DFT results

crystal	space group	theory	result
barite-type EuSO₄	-	DFT (r2SCAN)	saturation magnetic polarisation Js 1.06 T
Au₃HfSc₂	Cmmm	DFT (r2SCAN)	N_3d(EF) of Sc in states/(eV·Sc atom) 0.98; N_5d(EF) of Hf in states/(eV·Hf atom) 1.39; N_5d(EF) of Au in states/(eV·Au atom) 0.12
Hf3Ti2Sn3	P63/mcm	DFT (r2SCAN)	volume-normalised absorption cross-section of a small spherical particle in water over 400–700 nm 14 μm²/μm³; volume-normalised absorption cross-section of a small spherical particle in water over 700–1350 nm 4.4 μm²/μm³
La₄PNTe₂	P2/m	r2SCAN+rVV10	volume-normalised absorption cross-section of a small spherical particle in water over 400–700 nm 8.5 μm²/μm³; volume-normalised absorption cross-section of a small spherical particle in water over 700–1350 nm 12 μm²/μm³